Simulation summary

H2 adsorbed on amorphous MoO3 with 4.1 OH per nm² (a model of molybdenum's native oxide), carrying the product of Ru(dmbd)(CO)3 → Ru(dmbd)(CO)2* + CO (1.46 nm² cell, gas at 10 Pa) was studied in transition-state theory on HSE06-D3(BJ)//r2SCAN+rVV10 (remark: not checked against measurements; one patch of a glass that a learned potential made; the precursor's own reaction is doubtful), where its log10 θeq of the intact molecule at 250 °C, neglecting reactions equals -8.6.

Tris(cyclopentadienyl)lanthanum adsorbed on a full inhibitor layer of butanethiol (bound by BuSH → C4H9S* + ½ H2; 6.1 per nm²), less one molecule per cell, on bare W(110) surface (1.48 nm² cell, gas at 10 Pa) was studied in transition-state theory on r2SCAN+rVV10 (remark: not checked against measurements; the reference layer relaxed to a lower form; with estimated vibrations), where its log10 θeq of the intact molecule at 250 °C, neglecting reactions equals -6.9.

H2 adsorbed on β-Si3N4(0001) with 6.0 OH and 6.0 NH per nm², carrying the product of O-H* + Ru(acac)2(CO)2 → O-Ru(acac)(CO)2* + Hacac (1.50 nm² cell, gas at 10 Pa) was studied in transition-state theory on optB88-vdW//r2SCAN+rVV10 (remark: not checked against measurements; the precursor's own reaction is doubtful; the slab has a lower form), where its log10 θeq of the intact molecule at 250 °C, neglecting reactions equals -8.2.

Bis(ethylcyclopentadienyl)ruthenium adsorbed on aminated m-HfO2(001) with 3.8 bridging NH2/nm² and 3.8 bridging OH/nm² (1.06 nm² cell, gas at 10 Pa) was studied in transition-state theory on ωB97M-V//r2SCAN+rVV10 (remark: not checked against measurements; crowded by its periodic images; the slab has a lower form), where its log10 θeq of the intact molecule at 250 °C, neglecting reactions equals -4.1.

Within transition-state theory on rev-vdW-DF2//r2SCAN+rVV10, tricarbonyl(2,3-dimethylbutadiene)ruthenium adsorbed on clean NiAl(110) (0.92 nm² cell, gas at 10 Pa) (remark: not checked against measurements; the adsorbed molecule has a nearly broken bond) is found to have a log10 θeq of the intact molecule at 250 °C, neglecting reactions of -4.6.

Within transition-state theory on rev-vdW-DF2//r2SCAN+rVV10, WF6 adsorbed on a full inhibitor layer of (dimethylamino)trimethylsilane (bound by SiMe3(NMe2) + H* → SiC3H9* + C2H7N; 2.7 per nm²) on amorphous Al2O3 with 7.2 OH per nm² (1.11 nm² cell, gas at 10 Pa) (remark: not checked against measurements; one patch of a glass that a learned potential made; the slab has a lower form; with estimated vibrations) is found to have a log10 θeq of the intact molecule at 400 °C, neglecting reactions of -10.9.

Bis(ethylcyclopentadienyl)ruthenium adsorbed on a full inhibitor layer of 1-octanethiol (bound by OctSH → C8H17S* + ½ H2; 5.7 per nm²), less one molecule per cell, on bare Ru(0001) surface (1.57 nm² cell, gas at 10 Pa) was studied in transition-state theory on optB88-vdW//r2SCAN+rVV10 (remark: not checked against measurements; the reference layer relaxed to a lower form; with estimated vibrations), where its log10 θeq of the intact molecule at 250 °C, neglecting reactions equals -8.1.

Within transition-state theory on r2SCAN+rVV10, tricarbonyl(trimethylenemethane)ruthenium adsorbed on a full inhibitor layer of bis(dimethylamino)dimethylsilane (bound by SiMe2(NMe2)2 → SiC4H12N* + C2H6N*; 1.3 per nm²) on bare C54 TiSi2(001) surface (1.57 nm² cell, gas at 10 Pa) (remark: not checked against measurements; the adsorbed molecule has taken so much charge that it has all but reacted; the slab has a lower form; with estimated vibrations) is found to have a log10 θeq of the intact molecule at 250 °C, neglecting reactions of -0.1.